Simulation summary

rev-vdW-DF2 run on rhombohedral tungsten disulphide, (101̄0)-plane biaxial strain: +2% finished: energy difference ΔE with respect to the unstrained lattice = 5.914 meV/atom, mean in-plane normal stress in the tension-positive convention = 2.641 GPa
PBE run on trigonal Cs₃SbAsI₉ (P3m1, #156) finished: volume = 47 Å³/atom
PBE run on tetragonal tantalum dioxyfluoride (P4₂/mmc, #131) finished: theoretical band gap = 2.1 eV; vs measured: TaO2F (Pm-3m): optical gap 4.1 eV (powder, diffuse reflectance)
LAK run on tetragonal Pb₃ZrTi₂O₉ (P4/mmm, #123) (remark: doubtful: it includes the strain energy of another functional's geometry) finished: ΔHf = -2.7 eV per atom